{"compound": "Zr3Ti3Sn2Si", "space_group": "P-62m", "system": "Sb substituting for Sn, 25% Sb", "method": "r2SCAN+D3(BJ)-ATM", "density of states within about 0.4 eV of the Fermi energy [states/eV per atom]": 0.503}
{"compound": "hexagonal hafnium diboride", "method": "DFT-r2SCAN", "density of states within about 0.4 eV of the Fermi energy [states/eV per atom]": 0.094}
{"compound": "intermetallic Fe4Pt3Ni7", "space_group": "#123", "system": "cobalt-on-iron substitution (Co_Fe) (site 2 of 2), dopant: Co, 12.5%", "method": "DFT-r2SCAN", "density of states within about 0.4 eV of the Fermi energy [states/eV per atom]": 0.864, "spin polarization near EF [%]": -59.50, "total spin magnetic moment of the cell [μ_B]": 34.88, "max. atomic spin moment ms [μ_B]": 3.059}
{"compound": "Sc8BiSbTe6", "space_group": "#42", "method": "DFT-PBEsol", "density of states within about 0.4 eV of the Fermi energy [states/eV per atom]": 0.656, "polycrystalline shear modulus in the Voigt-Reuss-Hill approximation [GPa]": 38.22, "VRH Young's modulus [GPa]": 96.81, "max. Γ phonon freq. (computed cell) [1/cm]": 235.7, "enthalpy of mixing ΔH_mix from the Pmm2 end members Sc4SbTe3 and Sc4BiTe3 [meV per atom]": -0.424, "ν (Hill average)": 0.267}